ZrPd2Au (I4/mmm, No. 139) was studied in HSE06, where its mean atomic volume equals 16.6 A^3/atom.

YPdIn (P-62m) was studied in r2SCAN, where its mean atomic volume equals 21.8 A^3/atom.

Na2BeS2 (Ibam) was studied in PET-OMAD-S (machine-learned potential), where its mean atomic volume equals 18.2 A^3/atom.

Sc2H2ClBr3 (P3m1, No. 156) was studied in PET-MAD-S 1.6+D3(BJ) (machine-learned potential), where its mean atomic volume equals 18.5 A^3/atom.